Simulation summary

Formula, Case, Theory, Remark, Energy change on moving the solute from an interstitial site in bulk Rh to the most stable segregation site [eV]
C solute at the Σ3 (111)[1-10] STGB in fcc Rh, one solute atom per 0.75 nm², PBEsol, the same calculation in r2SCAN missed its lab check, 0.00